Relaxed structures from a DFT study of O on C's site in SiC (F-43m)

They can include metastable forms and reference structures, such as a clean host or a free molecule. Learned potentials proposed many of the starting structures, and made any amorphous part.

A periodic cell (C107OSi108, charge +2), relaxed in HSE06:
216
Lattice="0 13.0701 0 -13.0701 0 0 0 0 13.0701" pbc="T T T"
Si -8.714 0 0
Si -4.355 0 0
Si 0.001 -0.001 0.001
Si -10.892 2.177 0
Si -6.535 2.178 0.002
Si -2.175 2.176 0.003
Si -8.714 4.356 0.002
Si -4.355 4.355 0.005
Si 0.001 4.355 0
Si -10.892 6.537 0
Si -6.536 6.537 0.005
Si -2.178 6.536 0.002
Si -8.716 8.716 0.003
Si -4.356 8.714 0.002
Si 0.001 8.715 0
Si -10.892 10.893 0.001
Si -6.537 10.892 0
Si -2.177 10.892 0
C -11.981 1.09 1.089
C -7.623 1.09 1.088
C -3.268 1.09 1.089
C -9.801 3.269 1.088
C -5.446 3.268 1.089
C -1.09 3.269 1.089
C -11.981 5.446 1.089
C -7.624 5.446 1.089
C -3.267 5.446 1.089
C -9.801 7.623 1.089
C -5.446 7.624 1.089
C -1.09 7.623 1.088
C -11.981 9.802 1.089
C -7.623 9.802 1.089
C -3.268 9.802 1.088
C -9.802 11.981 1.089
C -5.446 11.981 1.089
C -1.09 11.981 1.089
Si -10.892 -0.001 2.177
Si -6.537 0 2.178
Si -2.177 0 2.178
Si -8.716 2.176 2.175
Si -4.356 2.178 2.176
Si 0.001 2.177 2.178
Si -10.892 4.355 2.178
Si -6.536 4.355 2.172
Si -2.178 4.356 2.176
Si -8.714 6.536 2.176
Si -4.355 6.537 2.172
Si 0.001 6.537 2.178
Si -10.892 8.715 2.178
Si -6.535 8.714 2.176
Si -2.175 8.716 2.175
Si -8.714 10.892 2.178
Si -4.355 10.892 2.178
Si 0.001 10.893 2.177
C -9.802 1.09 3.268
C -5.444 1.093 3.271
C -1.09 1.09 3.268
C -11.981 3.269 3.268
C -7.623 3.269 3.268
C -3.269 3.269 3.27
C -9.798 5.448 3.271
C -5.446 5.446 3.265
C -1.093 5.444 3.271
C -11.98 7.623 3.268
C -7.622 7.623 3.27
C -3.269 7.623 3.268
C -9.801 9.802 3.268
C -5.448 9.799 3.271
C -1.089 9.802 3.268
C -11.981 11.981 3.268
C -7.623 11.981 3.268
C -3.268 11.981 3.268
Si -6.544 2.17 4.348
Si -8.722 4.347 4.348
Si -4.358 4.358 4.34
Si -6.534 6.534 4.34
Si -2.17 6.545 4.348
Si -4.347 8.722 4.348
Si 0.001 0 4.355
Si -10.894 2.176 4.354
Si -2.177 2.177 4.355
Si -13.068 4.356 4.356
Si -10.893 6.536 4.356
Si -13.067 8.716 4.354
Si -8.715 8.715 4.355
Si -10.892 10.892 4.355
Si -6.535 10.894 4.356
Si -2.175 10.895 4.354
Si -8.716 13.067 4.354
Si -4.356 13.068 4.356
C -11.981 1.09 5.446
C -7.623 1.09 5.447
C -3.269 1.092 5.447
C -9.801 3.269 5.447
C -1.092 3.269 5.447
C -11.981 5.446 5.446
C -9.799 7.623 5.447
C -1.09 7.623 5.447
C -11.98 9.802 5.446
C -7.622 9.8 5.447
C -3.269 9.801 5.447
C -9.801 11.981 5.446
C -5.446 11.981 5.446
C -1.09 11.981 5.446
C -5.438 3.282 5.46
C -3.282 5.438 5.46
C -7.61 5.454 5.46
C -5.454 7.61 5.46
Si -10.892 0 6.533
Si -13.068 2.178 6.534
Si -8.722 2.17 6.525
Si -4.358 2.162 6.536
Si -6.602 4.29 6.467
Si -10.897 4.355 6.533
Si -2.161 4.358 6.536
Si -13.064 6.537 6.533
Si -8.73 6.534 6.536
Si -4.289 6.603 6.467
Si -10.893 8.714 6.534
Si -6.534 8.73 6.536
Si -2.17 8.722 6.525
Si -8.714 10.894 6.534
Si -4.355 10.898 6.533
Si 0.001 10.892 6.533
Si -6.536 13.064 6.533
Si -2.178 13.068 6.534
C -9.798 1.093 7.626
C -5.446 1.087 7.624
C -1.093 1.093 7.622
C -11.981 3.268 7.624
C -7.61 3.282 7.632
C -3.282 3.282 7.616
C -9.804 5.446 7.624
O -5.446 5.446 7.624
C -1.087 5.446 7.624
C -11.981 7.624 7.624
C -7.61 7.61 7.616
C -3.282 7.61 7.632
C -9.798 9.799 7.622
C -5.446 9.805 7.624
C -1.093 9.799 7.626
C -11.981 11.981 7.624
C -7.624 11.981 7.624
C -3.267 11.981 7.624
Si 0.001 0 8.715
Si -10.893 2.178 8.714
Si -6.534 2.162 8.712
Si -2.17 2.17 8.723
Si -13.064 4.355 8.715
Si -8.73 4.358 8.712
Si -10.897 6.537 8.715
Si -2.161 6.534 8.712
Si -13.068 8.714 8.714
Si -8.722 8.722 8.722
Si -4.358 8.73 8.712
Si -10.892 10.892 8.715
Si -6.536 10.898 8.715
Si -2.178 10.894 8.714
Si -8.714 13.068 8.714
Si -4.355 13.064 8.715
Si -4.289 4.289 8.781
Si -6.602 6.603 8.781
C -11.98 1.09 9.801
C -7.622 1.092 9.801
C -3.269 1.09 9.801
C -9.799 3.269 9.801
C -5.454 3.282 9.788
C -1.09 3.269 9.801
C -11.981 5.446 9.802
C -7.61 5.438 9.788
C -3.282 5.454 9.788
C -9.801 7.623 9.801
C -5.438 7.61 9.788
C -1.092 7.623 9.801
C -11.981 9.802 9.801
C -7.623 9.801 9.801
C -3.269 9.8 9.801
C -9.801 11.981 9.801
C -5.446 11.981 9.802
C -1.09 11.981 9.801
Si -10.892 0 10.893
Si -13.067 2.176 10.894
Si -8.715 2.177 10.893
Si -4.347 2.17 10.9
Si -2.17 4.347 10.9
Si -10.893 4.356 10.892
Si -6.534 4.358 10.908
Si -13.068 6.536 10.892
Si -8.722 6.545 10.9
Si -4.358 6.534 10.908
Si -10.894 8.716 10.894
Si -6.544 8.722 10.9
Si -2.177 8.715 10.893
Si -8.716 10.895 10.894
Si -4.356 10.894 10.892
Si 0.001 10.892 10.893
Si -6.535 13.068 10.892
Si -2.175 13.067 10.894
C -9.801 1.09 11.979
C -5.448 1.093 11.977
C -1.089 1.09 11.98
C -11.98 3.269 11.98
C -7.622 3.269 11.978
C -3.269 3.269 11.979
C -9.798 5.444 11.976
C -5.446 5.446 11.983
C -1.093 5.448 11.977
C -11.981 7.623 11.98
C -7.623 7.623 11.979
C -3.269 7.623 11.978
C -9.802 9.802 11.98
C -5.444 9.799 11.976
C -1.09 9.801 11.979
C -11.981 11.981 11.98
C -7.623 11.981 11.98
C -3.268 11.981 11.98

A periodic cell (C107OSi108, charge +2), relaxed in HSE06:
216
Lattice="0 13.0701 0 -13.0701 0 0 0 0 13.0701" pbc="T T T"
Si -8.715 -0.001 0
Si -4.355 -0.001 0
Si 0.001 -0.001 0
Si -10.892 2.177 0
Si -6.536 2.177 0.001
Si -2.175 2.175 0.002
Si -8.714 4.356 0.001
Si -4.355 4.355 0.005
Si 0.001 4.355 0
Si -10.892 6.537 0
Si -6.536 6.536 0.005
Si -2.177 6.536 0.001
Si -8.716 8.716 0.002
Si -4.356 8.714 0.001
Si 0.001 8.715 0
Si -10.892 10.893 0
Si -6.537 10.892 0
Si -2.177 10.892 0
C -11.981 1.089 1.089
C -7.623 1.09 1.088
C -3.268 1.09 1.089
C -9.802 3.268 1.088
C -5.446 3.267 1.089
C -1.09 3.268 1.089
C -11.981 5.446 1.089
C -7.624 5.446 1.089
C -3.267 5.446 1.089
C -9.801 7.623 1.089
C -5.446 7.624 1.089
C -1.09 7.623 1.088
C -11.981 9.802 1.089
C -7.623 9.802 1.089
C -3.268 9.802 1.088
C -9.802 11.981 1.089
C -5.446 11.981 1.089
C -1.089 11.981 1.089
Si -10.892 -0.001 2.177
Si -6.537 -0.001 2.177
Si -2.177 -0.001 2.177
Si -8.716 2.175 2.175
Si -4.356 2.177 2.176
Si 0.001 2.177 2.177
Si -10.892 4.355 2.177
Si -6.536 4.355 2.172
Si -2.177 4.356 2.176
Si -8.714 6.536 2.176
Si -4.355 6.536 2.172
Si 0.001 6.537 2.177
Si -10.892 8.715 2.177
Si -6.536 8.714 2.176
Si -2.175 8.716 2.175
Si -8.715 10.892 2.177
Si -4.355 10.892 2.177
Si 0.001 10.893 2.177
C -9.802 1.089 3.267
C -5.444 1.093 3.271
C -1.09 1.09 3.268
C -11.981 3.268 3.268
C -7.623 3.269 3.268
C -3.269 3.269 3.27
C -9.798 5.448 3.271
C -5.446 5.446 3.265
C -1.093 5.444 3.271
C -11.98 7.623 3.268
C -7.622 7.622 3.27
C -3.269 7.623 3.268
C -9.801 9.801 3.268
C -5.448 9.798 3.271
C -1.089 9.802 3.267
C -11.981 11.981 3.267
C -7.623 11.98 3.268
C -3.268 11.981 3.268
Si -6.544 2.169 4.347
Si -8.722 4.347 4.347
Si -4.358 4.358 4.339
Si -6.534 6.534 4.339
Si -2.169 6.544 4.347
Si -4.347 8.722 4.347
Si 0.001 -0.001 4.355
Si -10.894 2.175 4.353
Si -2.177 2.177 4.355
Si -13.068 4.356 4.355
Si -10.893 6.536 4.355
Si -13.067 8.716 4.353
Si -8.715 8.715 4.355
Si -10.892 10.892 4.355
Si -6.536 10.893 4.355
Si -2.175 10.894 4.353
Si -8.716 13.067 4.353
Si -4.356 13.068 4.355
C -11.981 1.09 5.446
C -7.623 1.09 5.447
C -3.269 1.092 5.447
C -9.801 3.269 5.447
C -1.092 3.269 5.447
C -11.981 5.446 5.445
C -9.8 7.623 5.447
C -1.09 7.623 5.447
C -11.98 9.802 5.446
C -7.622 9.8 5.447
C -3.269 9.801 5.447
C -9.801 11.98 5.446
C -5.446 11.981 5.445
C -1.09 11.981 5.446
C -5.438 3.282 5.459
C -3.282 5.438 5.459
C -7.61 5.454 5.46
C -5.454 7.61 5.46
Si -10.892 -0.001 6.533
Si -13.068 2.177 6.534
Si -8.722 2.169 6.525
Si -4.358 2.161 6.535
Si -6.602 4.289 6.467
Si -10.897 4.355 6.533
Si -2.161 4.358 6.535
Si -13.064 6.536 6.533
Si -8.73 6.534 6.535
Si -4.289 6.602 6.467
Si -10.893 8.714 6.534
Si -6.534 8.73 6.535
Si -2.169 8.722 6.525
Si -8.714 10.893 6.534
Si -4.355 10.897 6.533
Si 0.001 10.892 6.533
Si -6.536 13.064 6.533
Si -2.177 13.068 6.534
C -9.798 1.093 7.625
C -5.446 1.087 7.624
C -1.093 1.093 7.622
C -11.981 3.267 7.623
C -7.61 3.282 7.632
C -3.282 3.282 7.615
C -9.804 5.446 7.623
O -5.446 5.446 7.623
C -1.087 5.446 7.623
C -11.981 7.624 7.623
C -7.61 7.61 7.615
C -3.282 7.61 7.632
C -9.798 9.798 7.622
C -5.446 9.804 7.624
C -1.093 9.798 7.625
C -11.981 11.981 7.624
C -7.624 11.981 7.624
C -3.267 11.981 7.624
Si 0.001 -0.001 8.714
Si -10.893 2.177 8.713
Si -6.534 2.161 8.712
Si -2.169 2.169 8.722
Si -13.064 4.355 8.714
Si -8.73 4.358 8.712
Si -10.897 6.536 8.714
Si -2.161 6.534 8.712
Si -13.068 8.714 8.713
Si -8.722 8.722 8.722
Si -4.358 8.73 8.712
Si -10.892 10.892 8.714
Si -6.536 10.897 8.714
Si -2.177 10.893 8.713
Si -8.714 13.068 8.713
Si -4.355 13.064 8.714
Si -4.289 4.289 8.78
Si -6.603 6.603 8.78
C -11.98 1.09 9.801
C -7.623 1.092 9.8
C -3.269 1.09 9.801
C -9.8 3.269 9.8
C -5.454 3.282 9.788
C -1.09 3.269 9.8
C -11.981 5.446 9.802
C -7.61 5.438 9.788
C -3.282 5.454 9.788
C -9.801 7.623 9.8
C -5.438 7.61 9.788
C -1.092 7.623 9.8
C -11.981 9.802 9.801
C -7.623 9.801 9.8
C -3.269 9.8 9.8
C -9.801 11.981 9.801
C -5.446 11.981 9.802
C -1.09 11.98 9.801
Si -10.892 -0.001 10.892
Si -13.067 2.175 10.894
Si -8.715 2.177 10.893
Si -4.347 2.169 10.9
Si -2.169 4.347 10.9
Si -10.893 4.356 10.892
Si -6.534 4.358 10.908
Si -13.068 6.536 10.892
Si -8.722 6.544 10.9
Si -4.358 6.534 10.908
Si -10.894 8.716 10.894
Si -6.544 8.722 10.9
Si -2.177 8.715 10.893
Si -8.716 10.894 10.894
Si -4.356 10.893 10.892
Si 0.001 10.892 10.892
Si -6.536 13.068 10.892
Si -2.175 13.067 10.894
C -9.801 1.09 11.979
C -5.448 1.093 11.976
C -1.089 1.089 11.98
C -11.98 3.268 11.979
C -7.623 3.269 11.978
C -3.269 3.269 11.979
C -9.798 5.444 11.976
C -5.446 5.446 11.982
C -1.093 5.448 11.976
C -11.981 7.623 11.979
C -7.623 7.623 11.979
C -3.269 7.623 11.977
C -9.802 9.802 11.98
C -5.444 9.798 11.976
C -1.09 9.801 11.979
C -11.981 11.981 11.98
C -7.623 11.981 11.979
C -3.268 11.98 11.979
